one Re atom on free-standing monolayer graphene with three missing atoms forming a trivacancy, as adsorbed; r2SCAN+rVV10 (remark: this method missed its lab check); distance from the sheet's mid-plane 0.28 Å
KTaO₃ crystallized in a perovskite lattice, pseudomorphic (001) layer, equibiaxial strain -2%, crystal symmetry P4mm; DD-PBE0 on r2SCAN+rVV10 geometries (remark: not checked against measurements); computed band gap 4.02 eV
interstitial H in a stack with an a-Al₂O₃ dielectric and W(110) top and bottom electrodes, 1.1 Å from the terminating plane of the electrode at interface 1, density per area 8.8×10¹³ cm⁻²; DFT-r2SCAN (remark: one site in one model); length of the H atom's shortest bond, to W 1.88 Å
gas-phase dissociative electron attachment e⁻ + AlMe2(hfac) → AlMe(hfac) + CH3⁻, hfac: hexafluoroacetylacetonato; r2SCAN-D4//ωB97X-D3(BJ) (remark: not checked against measurements); thermochemical threshold energy at 0 K 2.52 eV